First-principles data

| compound | symmetry | method | average volume per atom [Å^3/atom] |
|---|---|---|---|
| Li₂ScInTe₄ | Fdd2, orthorhombic | DFT-HSE06 | 26.2 |
| TlSe-type InGaTe2 | I4/mcm | B3PW91 | 31.3 |